We ran PBE+D3(BJ) on an In-on-Mg substitution (InMg) in SrMg₂As₂ in P-3m1 ((0001) biaxial strain ε∥ = -3% (ordered-cell indexing), 25% In) (remark: doubtful: the moment doesn't fit the electron count, so bands are partly filled on this k-mesh) and found that its cell spin magnetic moment is 0.526 μB and its largest atomic spin magnetic moment is 0.046 μB. When a sheet of Sc2F3Br3 in R3 (1 layer) is calculated with PET-MAD-S 1.6 (machine-learned potential) (remark: doubtful: it includes the strain energy of another functional's geometry), the E_form is -3.07 eV/atom. We ran DFT (PBEsol) on C15 ZrCo2 in Fd-3m and found that its average DOS within approximately ±0.4 eV of the Fermi level is 1.243 states/eV per atom. When ordered Ge₁.₅Si₁.₅N₄ in P-6 is calculated with hybrid DFT (HSE06), the calculated electronic band gap is 4.68 eV. We ran DFT (PBEsol) on a (100)-oriented Ca₃Au surface in Pnma (7.8 Å thick layer) and found that its average nearest-neighbor distance is 3.067 angstrom, its film thickness measured between the outermost atomic centers is 6.104 angstrom and its minimum distance between any two atoms is 3.029 angstrom. We ran DFT (PBE) on a (010)-oriented TlAlPAs surface in Pm (6.2 Å thick layer) and found that its CBM depth below vacuum is 4.49 eV. We ran DFT (r2SCAN) on a (100)-oriented CoPtGeSi surface in Pmn2₁ (7.0 Å thick layer) and found that its average DOS within approximately ±0.2 eV of the Fermi level is 0.602 states/eV per atom. We ran DFT (LDA) on Ge₉Si₂₆P in R3m and found that its calculated largest energy gap near the Fermi level is 0.210 eV and its calculated HOMO-LUMO energy gap ΔEHL is 0.000 eV.